Compound  Symmetry  System  Theory  Remark  Highest-frequency Γ mode without LO–TO splitting [cm-1]
Ta2WO8  Cm  +1.5% biaxial strain in the (001) plane  SevenNet-0 (machine-learned potential)  without LO-TO splitting  819